DFT results

a Si dangling bond (backed by two O and one Ge) near the interface of SiO2 on Ge(001) (1.1 Å into the amorphous SiO2 from interface 2, total charge 0, reaction: Si• + NH3 → Si-NH2 + H) was studied in LC-ωPBE (remark: one path at one site in one model; the bonds that change differ from those named; the released atom ends up bonded, not free; an end point may not be fully relaxed; the path dips below its end; the products have a lower arrangement; not checked against measurements), where its E<sub>FS</sub> relative to neutral DB + NH<sub>3</sub>(g) equals 0.02 eV.